r2SCAN+rVV10//rev-vdW-DF2 run on Ni(CO) on the Al/Ni-terminated (110) surface of NiAl (remark: the same calculation in rev-vdW-DF2 missed its lab check) finished: formation energy (reference phases: Ni(s), CH4(g), H2O(g), H2(g)) = 2.36 eV
HSE06 (relaxed in HSE06) run on substitutional nitrogen impurity (N_O) in an amorphous oxide of In and Ga in the atomic ratio 1:5, O site, pre-defect bonds 1.83/1.85 Å to Ga and 2.13 Å to In, EF = EC, vs. ½N2 and ½O2 (remark: a learned potential made the glass; not checked against measurements, and a related check on crystals missed; one site in one model) finished: energy of formation for charge state +1 = 6.39 eV, energy of formation for charge state 0 = 4.60 eV, energy of formation for charge state -1 = 3.51 eV
HSE06 (relaxed in HSE06) run on interstitial F in amorphous In-Ga-O with an In/Ga atomic ratio of 2/1, fluoride bridging three In atoms when the charge is -1, In–F bonds 2.12 Å, 2.29 Å and 2.38 Å long, EF at the conduction band bottom, F chemical potential taken from ½F2 (remark: a learned potential made the glass; not checked against measurements; one site in one model) finished: energy of formation for charge state -1 = -2.80 eV
optB88-vdW//rev-vdW-DF2 run on SiCl2CH3_ads on cobalt (0001) (remark: the same calculation in rev-vdW-DF2 missed its lab check) finished: formation energy w.r.t. CH4(g) + SiH4(g) + HCl(g) + H2(g) = -2.92 eV